Calculated properties

| Compound | Method | Work of separation (WoS) [J/m^2] | Closest atomic contact across the interface [angstrom] | Interface dipole Δ [eV] |
|---|---|---|---|---|
| ZnSe (110)/AgIn5Se8 (001) | r2SCAN+rVV10 | 0.24 | 2.82 | -0.34 |